First-principles data

| Formula | Symmetry | System | Theory | Average nearest-neighbor distance at the 9-coordinate dopant site [Å] | ΔV_atom/V_atom [%] |
|---|---|---|---|---|---|
| NaLiCu2Se2 | P4mm | Br substituting for Se (9-fold site), 25% Br | DFT (PBEsol) | 3.297 | 18.59 |